- centrosymmetric orthorhombic (Pbcn) HfO2 with Sn dopants on 6.25% of the metal sites, on a (001) polar-phase template at +2% epitaxial strain, in its own energetically favored orientation, one Hf30Sn2O64 quasirandom configuration: r²SCAN (remark: not checked against measurements) shortest edge of the pseudocubic cell 5.128 Å, middle edge of the pseudocubic cell 5.360 Å, longest edge of the pseudocubic cell 5.538 Å
- P42/nmc Hf0.5Zr0.5O2 with 3.12% of the anion sites occupied by N and 3.12% by F, fully relaxed, single Hf16Zr16O60N2F2 SQS: r2SCAN+rVV10 (remark: not checked against measurements; the tetragonal cell is distorted, and is tetragonal only on average) shortest edge of the pseudocubic cell 5.079 Å, middle edge of the pseudocubic cell 5.091 Å, longest edge of the pseudocubic cell 5.204 Å
- tetragonal (P42/nmc) phase of HfO2 doped with La on 6.25% of cation sites, with 1.56% of the O sites vacant for charge compensation, on a (111) polar-phase template at +3% epitaxial strain, in its own energetically favored orientation, one Hf30La2O63 quasirandom configuration: GGA-PBEsol (remark: not checked against measurements; the tetragonal cell is distorted, and is tetragonal only on average) shortest edge of the pseudocubic cell 5.141 Å, middle edge of the pseudocubic cell 5.150 Å, longest edge of the pseudocubic cell 5.229 Å
- Eu:HfO2 in the antipolar Pbca phase, 18.8 cation% Eu, with compensating V_O on 4.69% of O sites, fully relaxed, single Hf26Eu6O61 SQS: GGA-PBEsol (remark: not checked against measurements; a more distorted form of the stress-free antipolar phase is lower) shortest edge of the pseudocubic cell 5.101 Å, middle edge of the pseudocubic cell 5.138 Å, longest edge of the pseudocubic cell 5.234 Å
- monoclinic (P21/c) HfO2 with Nd on 6.25% of the cation sites and compensating vacancies on 1.56% of the O sites, clamped to the polar phase's (001) plane at 0% biaxial strain, in its own lowest orientation, one quasi-random Hf30Nd2O63 cell: r²SCAN (remark: not checked against measurements) shortest edge of the pseudocubic cell 5.054 Å, middle edge of the pseudocubic cell 5.275 Å, longest edge of the pseudocubic cell 5.297 Å
- non-polar orthorhombic (Pbcn) HfO2 with Se on 3.12% of the anion sites, Hf32O62Se2 supercell, cell shape and volume relaxed to zero stress: DFT-LDA (remark: not checked against measurements) shortest edge of the pseudocubic cell 4.941 Å, middle edge of the pseudocubic cell 5.172 Å, longest edge of the pseudocubic cell 5.648 Å
- Hf0.5Zr0.5O2 with the monoclinic P21/c structure and dual cation substitution by Al (12.5%) and Mo (6.25%), fully relaxed, single Hf13Zr13Al4Mo2O64 SQS: GGA-PBEsol (remark: not checked against measurements) shortest edge of the pseudocubic cell 5.066 Å, middle edge of the pseudocubic cell 5.103 Å, longest edge of the pseudocubic cell 5.298 Å
- polar orthorhombic Hf0.5Zr0.5O2 (space group 29) with cation-site Sr at 3.12% and compensating O vacancies on 1.56% of the O sublattice, on a (111) polar-phase template at -2% epitaxial strain, in its own energetically favored orientation, one Zr16Hf15SrO63 quasirandom configuration: GGA-PBEsol (remark: not checked against measurements) shortest edge of the pseudocubic cell 5.008 Å, middle edge of the pseudocubic cell 5.048 Å, longest edge of the pseudocubic cell 5.207 Å